Computed values

r²SCAN gives sodium tantalum oxide (NaTaO₃) (#161) a volumetric mass density of 7.070 g/cm3, a ⟨d_NN⟩ of 2.027 Å, a cell parameter a of 5.486 Å, a lattice parameter c of 13.62 Å and a mean distance d_avg of the 6 nearest atoms from the Na site of 2.508 Å. In the lab, NaTaO3 (perovskite type, Pnma) shows a density of 7.119 g/cm³ (X-ray cell volume).
PET-OMAD-S (machine-learned potential) gives intermetallic VW₃ (#65) (remark: without LO-TO splitting) a top zone-centre optical mode of 272 cm-1.
PET-OMat-S (machine-learned potential) gives Fe₂In₂CSe (#99) a C44 of 10.81 GPa.
GLLB-SC predicts that the yttrium scandium gallium oxide YScGa₂O₆ (#14) has an electron effective mass m* of 0.45 m0.
GGA-PBE predicts that Tl2SbCl (P-6m2) has an electronic DOS in a window of about ±0.2 eV centered on the Fermi energy of 0.435 states/eV per atom.
GGA-PBEsol gives hexagonal InGaO3 (P63/mmc) (at 3 GPa) (remark: without LO-TO splitting) a top zone-centre optical mode of 665 cm-1.
GGA-PBEsol predicts that ordered Sn₀.₂₅Si₀.₇₅C (#8) has an electron effective mass m* of 0.36 m0.
optB88-vdW gives HfSiS (P4/nmm) a softest optical mode frequency at q = 0 (negative if unstable) of 88.12 cm-1.